Computed values

Ru(C<sub>2</sub>H<sub>4</sub>)F<sub>4</sub> on Ru(0001) | rev-vdW-DF2 (remark: some starts fell apart, so it may be short-lived) | net Bader charge of the adsorbate -1.25 e | ΔΦ upon adsorption (1 adsorbate per 1.02 nm²) -0.34 eV | harmonic ν<sub>max</sub> of the adsorbate 3137 cm-1
rutile-structured TiO<sub>2</sub> with Ti-site Si substitution (1 in 8 f.u.), fully strained epitaxial (110) film on IrO<sub>2</sub>, monoclinic Cm phase, ideal rutile axes, a ≤ b | LDA (remark: the same calculation in PBEsol on the r2SCAN+rVV10 structure missed its lab check; for one orientation of the dopants) | optical relative permittivity parallel to a 6.92 | clamped-ion permittivity along the b axis 6.92 | clamped-ion dielectric constant in the c direction 6.96
free-standing (100) slab of polar orthorhombic (Pca21) Hf<sub>0.5</sub>Zr<sub>0.5</sub>O<sub>2</sub> with 6 cation layers, polarization along c, alternating Hf and Zr planes, 1 O replaced by NH per 26 Å² cell on each surface | r²SCAN on r²SCAN+rVV10 geometries (remark: not checked against measurements; sensitive to the arrangement of H) | vacuum level (VL) offset of the +P face with respect to the −P face -0.21 eV
polar orthorhombic (Pca21) ZrO2 with Mg on 3.12% of the cation sites and compensating vacancies on 1.56% of the O sites, (111) film at +2% biaxial strain, one quasi-random Zr31MgO63 cell, uniform polarization reversal with oxygen crossing the cation planes, through Pbcm | LDA (remark: not checked against measurements) | ΔE<sub>sw</sub> (switching barrier) 142.6 meV per formula unit | energy of the switched state relative to the initial state, with the dopant sites unchanged -0.8 meV per formula unit | spontaneous polarisation along c, taken as half the switched charge 69.2 μC/cm2
an adatom of Li on free-standing monolayer h-BN | r²SCAN+rVV10 (remark: not checked against measurements) | formation energy for charge state q = 0, with μ_Li from body-centered cubic Li 1.47 eV
nonpolar orthorhombic Pbcn polymorph of HfO<sub>2</sub> at an Mn cation fraction of 3.12% and a compensating O-vacancy site fraction of 1.56%, no applied stress, one SQS realization with cell contents Hf<sub>31</sub>MnO<sub>63</sub> | r²SCAN+rVV10 | volume per cation site 36.39 Å^3 | total magnetization of the cell, spin only, initialized ferromagnetically 5 μB
bond scission of adsorbed CH<sub>3</sub>CH(CH<sub>3</sub>)OH that gives CH<sub>3</sub>C(CH<sub>3</sub>)OH* and H* on rhodium (111) | RPBE//rev-vdW-DF2 | forward activation barrier from the adsorbed reactant 1.10 eV | saddle-point energy with respect to the gaseous reactant 1.16 eV
reactant complex of the gas-phase reaction HfCp2Cl2 + Si(OH)(NH2)3 → Hf(OSi(NH2)3)CpCl2 + CpH, singlet; second reactant: a molecular model of a silanol on nitride; surface modeled: silicon nitride | ωB97X-D3(BJ) | H–C distance (bond formed in the reaction) 2.94 Å | H–C Mayer BO (bond made in the reaction) 0.00
Si(100)-(2×1):H,OH with one of each on every dimer and all OH along the same edge of the row, F atom (bonded to Hf; one of 4 alike) of intact adsorbed HfF4, θ = 0.85 nm⁻² | HSE06 ΔSCF on r²SCAN+rVV10 geometries (remark: not checked against measurements) | F 1s core-level shift with respect to Hf-bound F in gaseous HfF<sub>4</sub> -3.22 eV
supported Pt_4 cluster on hydroxylated α-Al<sub>2</sub>O<sub>3</sub>(0001) at a bridging-OH density of 15.3 nm⁻², most stable configuration found, no reaction with the surface | PBEsol (remark: the same calculation in r2SCAN+rVV10 missed its lab check; the program warned about an electronic state) | adatom detachment energy (one atom, final state an isolated adatom) 2.39 eV | per-atom atomisation energy of the adsorbed cluster into gas-phase atoms, leaving the clean slab 3.82 eV
initially bare Si0.5Ge0.5(100), with buckled dimers (p(2×2)), after adsorbing 6.5 F per nm², reaction 1/2 F2(g) → F(surface), periodic surface cell, 1.23 nm² in area | RPBE//r²SCAN+rVV10 (remark: r2SCAN+rVV10 missed its lab check on metals; a rebuilt layer, which a real surface needn't reach; one random arrangement of the alloy) | mean reaction energy between zero coverage and this coverage -4.03 eV | coverage-averaged reaction energy, 4.9 nm⁻² → this coverage -3.94 eV
gas-phase dissociative ionization e⁻ + AlMe(vinyl) → Al(vinyl) + CH3⁺ + 2 e⁻ | PBE0-D3(BJ)//ωB97X-D3(BJ) (remark: not checked against measurements) | thermodynamic energy threshold E<sub>thr</sub> at 0 K 11.95 eV
Be + Rh system (two neutral atoms in free space), lowest-energy electronic solution found, vs. two non-interacting atoms | scalar-relativistic CCSD(T) (remark: not checked against measurements) | V(r = 0.125 Å) 8312.4 eV | V(r = 0.15 Å) 6015.9 eV | V(r = 0.2 Å) 3539.2 eV | V(r = 0.25 Å) 2291.0 eV | V(r = 0.3 Å) 1531.4 eV | V(r = 0.35 Å) 1044.7 eV
3C-carborundum (F-43m), carbon–silicon divacancy, lowest formation energy configuration for each q | DD-r²SCAN (remark: not checked against measurements) | acceptor ionization energy (0/-) 2.28 eV | linear pressure coefficient of ε(0/-1) − E<sub>VBM</sub> 2 meV/GPa | pressure coefficient of the (0/-1) transition level relative to the conduction band, as depth below the CBM -4 meV/GPa
gas-phase dissociation BCl2(NEtMe) → BCl2 + NEtMe | CCSD(T)//ωB97X-D3(BJ) (remark: not checked against measurements) | ΔE<sub>diss</sub>(0 K) 5.39 eV
gaseous NiCl2, name: nickel dichloride | ωB97X-D3(BJ) | harmonic frequency ω_1 (of 4 modes, lowest first) 77 cm-1 | harmonic frequency ω_2 (of 4 modes, lowest first) 79 cm-1 | harmonic frequency ω_3 (of 4 modes, lowest first) 359 cm-1 | harmonic frequency ω_4 (of 4 modes, lowest first) 522 cm-1
gas-phase dissociative electron attachment e⁻ + GeH2(OMe)2 → GeH(OMe)2 + H⁻ | ωB97M-V//ωB97X-D3(BJ) (remark: not checked against measurements) | thermodynamic energy threshold E<sub>thr</sub> at 0 K 2.71 eV
α-quartz SiO2 (P3221), C on O's site next to C on Si's site, charge +1, spin 1/2, about C1 symmetry, nucleus: O with 1 C at 1.28 Å and 1 Si at 1.71 Å, 2.41 Å from the atom with the most spin | PBEsol on HSE06 geometries | ¹⁷O isotropic hyperfine coupling constant -3.67 MHz | ¹⁷O anisotropic HFCC A<sub>aniso</sub> (A∥ = A<sub>iso</sub> + 2A_aniso) -10.2 MHz | eQV_zz/h at the ¹⁷O nucleus -7.87 MHz | spin-up minus spin-down electron count in the atom's Voronoi cell 0.055 electrons
ScOs<sub>3</sub>B<sub>4</sub> (Cmcm), crystal structure from r2SCAN, cell edges a, c, b in order of increasing length | r2SCAN | ballistic-limit conductance per cross-sectional area, current crossing the (001) plane 0.340 ×10¹⁵ S/m² | ballistic-limit conductance per cross-sectional area, current crossing the (100) plane 0.311 ×10¹⁵ S/m² | ballistic-limit conductance per cross-sectional area, current crossing the (010) plane 0.0690 ×10¹⁵ S/m² | ballistic-limit conductance per cross-sectional area, current crossing the (110) plane 0.302 ×10¹⁵ S/m² | ballistic-limit conductance per cross-sectional area, current crossing the (101) plane 0.317 ×10¹⁵ S/m² | ballistic-limit conductance per cross-sectional area, current crossing the (011) plane 0.268 ×10¹⁵ S/m²
lone strontium atom on a free-standing one-layer 1T-SnS<sub>2</sub> membrane with one missing S atom in the top face, activated state for permeation through the membrane | r²SCAN+rVV10 (remark: the highest hop lies on one face, not in the crossing) | z coordinate relative to the sheet's mid-plane -3.41 Å | Bader partial charge of strontium 1.57 e | Hirshfeld-partitioned spin magnetization on Sr 0.00 μB | net spin moment 0 μB | closest Sr–S distance 2.73 Å | deformation energy of the sheet 3.23 eV
amorphous Ga<sub>2</sub>O<sub>3</sub>, O atom (bonded to 3 Ga at 1.83 to 1.89 Å), quenched structure 4, no defects | r2SCAN (remark: such values missed their lab check; a learned potential made the glass) | oxygen-17 quadrupolar coupling C_Q 6.57 MHz | asymmetry parameter of the nuclear quadrupole interaction 0.14
HBr/β-Si<sub>3</sub>N<sub>4</sub>(0001) adsorption system, bare surface, molecular adsorption, coverage 0.67 nm⁻² | r²SCAN+rVV10 (remark: the surface is metastable, as it has a lower form; at best metastable, as a reacted form is lower in r2SCAN+rVV10) | shortest interfacial Br-Si bond, adsorbate Br to substrate Si 2.49 Å | largest Br-H bond length change upon adsorption 0.025 Å
the gas-phase reaction TeMe(SH) → TeMe + SH | a collision-limit estimate on ωB97M-V//PBE0-D3(BJ) (remark: not checked against measurements; spin-orbit coupling is treated only roughly) | log10(k∞,max/s⁻¹) at 200 °C -7.1 | log10(k∞,max/s⁻¹) at 300 °C -2.9 | log10(k∞,max/s⁻¹) at 400 °C 0.0
monoclinic P21/c HfO<sub>2</sub> co-doped with Sc (6.25%) and Nb (6.25%) on the cation sublattice, no applied stress, one SQS realization with cell contents Hf<sub>28</sub>Sc<sub>2</sub>Nb<sub>2</sub>O<sub>64</sub> | HSE06 on r²SCAN+rVV10 geometries (remark: not checked against measurements) | energy relative to the polar o-phase (Pca2_1) -68.5 meV per formula unit
Ta_Mo defect 2.4 Å beneath the Si-terminated (110) surface of Mo<sub>3</sub>Si | rev-vdW-DF2 | vertical offset of Ta above the highest atoms of the clean substrate -2.35 Å | off-center displacement of Ta 0.03 Å | r(Ta–nearest Mo) 2.53 Å | r(Ta–nearest Si) 2.58 Å | net charge on tantalum (Bader partitioning) 0.71 e | largest atomic displacement in the host lattice 0.07 Å
HfO<sub>2</sub> (amorphous, 6.7 surface OH per nm²), C atom (bonded to 3 H and C) of intact adsorbed SiMe3(OEt), θ = 0.84 nm⁻² | r²SCAN+rVV10 (remark: one small patch, and a learned potential made the glass) | bond length d(C-H) 1.09 Å | interatomic distance between bonded C atoms 1.51 Å | height above the topmost non-hydrogen atom of the adsorbate-free surface -0.7 Å
adsorbate-free W (110) facet, Ru atom (bonded to 7 C, and to W of the surface) of intact adsorbed tricarbonyl(2,3-dimethylbutadiene)ruthenium, θ = 0.88 nm⁻² | RPBE ΔSCF on r²SCAN+rVV10 geometries (remark: its lab check passed, but had no case like this; its calibration, in a metal, may not carry over; at best metastable, as a reacted form is lower; less sure for a transition metal in a compound) | E<sub>B</sub>(Ru 3d5/2) (E<sub>F</sub> = 0, calibrated to one experimental line) 280.72 eV
breaking of the Si-O bond in Si(OH)<sub>3</sub>-OB(OH)<sub>3</sub>⁻ (a model cluster for borosilicate glass) by OH⁻ in aqueous solution, 3 extra explicit H2O, [etchant] = 1 M, associative pathway | ωB97M-V/SMD//B3LYP-D4 (remark: this method missed its lab check; continuum solvation is poor at so high a charge) | ΔG(separated reactants → reactant complex) at 25 °C -2.6 kJ/mol | G<sub>rel</sub> of the 1st TS (forming Si–O bond, 25 °C, zero at separated reactants) 57.3 kJ/mol | Gibbs free energy change for forming the intermediate adduct from the separated reactants at 25 °C 35.3 kJ/mol | relative Gibbs energy of TS2 (Si-O cleavage and H transfer, 25 °C, separated reactants = 0) 53.5 kJ/mol | Gibbs free energy of the product complex relative to the separated reactants at 25 °C 7.7 kJ/mol
amorphous InGaZnO<sub>4</sub>, O atom (of a hydroxyl; neighbours In at 2.15 Å (which has 6 O), In at 2.25 Å (6 O), In at 2.51 Å (6 O); H at 0.991 Å; 0.99 Å from the defect) at interstitial H (charge +1; as a hydroxyl; nearest metals In at 2.5 Å, In at 2.7 Å, Ga at 2.7 Å, Ga at 2.9 Å and In at 3.1 Å), smeared by 1 eV, energy axis anchored to the peak position measured for ZnO | LAK with a full core hole on r²SCAN geometries (remark: such values missed their lab check; a learned potential made the glass) | oxygen K-edge XAS onset (0.25 Mb cross-section threshold) 533.59 eV | intensity-weighted mean energy of the O K-edge absorption (528–548 eV) 538.97 eV | O K-edge XAS peak position (1st of 3 peaks) 535.3 eV | O K-edge photoabsorption peak location (no. 2 of 3) 537.5 eV | hν at O K-edge XAS peak 3 of 3 539.3 eV
gaseous WHBr4 | ωB97M-V//PBE0-D3(BJ) | ground-state spin multiplicity 2
gaseous ReOF, name: fluorooxorhenium | r²SCAN-D4//ωB97X-D3(BJ) (remark: the singlet is spin-contaminated, so the true gap is probably about twice this) | singlet–triplet electronic energy gap (E<sub>S</sub> − E<sub>T</sub>) 0.36 eV
elementary step TiCl<sub>4</sub>* + AlH<sub>3</sub>* → AlH<sub>3</sub>Cl* + TiCl<sub>3</sub>* on the Al-terminated (110) surface of γ-TiAl | optB88-vdW//rev-vdW-DF2 (remark: the same calculation in rev-vdW-DF2 missed its lab check) | E<sub>TS</sub> − E<sub>IS</sub>, with the reactants adsorbed separately as the initial state 0.39 eV